Computed values

According to HSE, CoMn2O5(OH) [Pmn21] has a calculated band-gap energy of 2.53 eV.
At the r²SCAN level, LiFeGa2 [Fm-3m] shows a calculated band-gap energy of 0.00 eV.
At the r2SCAN+U+rVV10 level, YBiCoO6 [Pna21] shows a calculated band-gap energy of 1.22 eV.
According to r²SCAN, CdGa2Sb2Te [Imm2] has a calculated band-gap energy of 0.56 eV.
According to r²SCAN, TcSi3 [Cmce] has a calculated band-gap energy of 0.00 eV.
At the r2SCAN+D4 level, HgSbSe [R-3m] shows a calculated band-gap energy of 0.00 eV.
According to r2SCAN+U+rVV10, YCu3ScTc3O12 [R-3] has a calculated band-gap energy of 0.64 eV.
According to DD-RSH-CAM, aluminum phosphate [I-4] has a calculated band-gap energy of 11.32 eV. In the lab, AlPO4 (phase not stated) shows an optical gap of 8.1 eV.
At the HSE level, TiZrBe2O6 [R-3] shows a calculated band-gap energy of 4.54 eV.
According to r²SCAN, AgHf2O3(BO3) [Pc] has a calculated band-gap energy of 3.02 eV.
At the GGA-PBEsol level, SnPdGe [Pmn2_1] shows a calculated band-gap energy of 0.00 eV.
At the r2SCAN+rVV10 level, AuGaS2 [Ibam] shows a calculated band-gap energy of 0.88 eV.
According to r2SCAN+U, KCuO2 [Fd-3m] has a calculated band-gap energy of 0.55 eV.
At the HSE level, ScFr3F6 [Fm-3m] shows a calculated band-gap energy of 7.49 eV.
According to HSE, MoNbBa2O6 [Fm-3m] has a calculated band-gap energy of 1.03 eV.
According to HSE, Al2O3 [Cc] has a calculated band-gap energy of 5.79 eV. Experiment gives Al2O3 (phase not stated) a band gap of 8.7 eV.